O vacancy with added Se near the amorphous SiO₂/amorphous InGaZnO₄ interface (depth in a-InGaZnO₄ = 1.3 Å, relative to interface 1) was studied in DFT (r2SCAN) (remark: one site in one model; shallow levels aren't counted; includes a wider rearrangement of the stack), where its stable charge with the Fermi level at the VBM of amorphous InGaZnO4 equals 4 e and its stable charge with the Fermi level at the CBM of amorphous InGaZnO4 equals 0.00 e.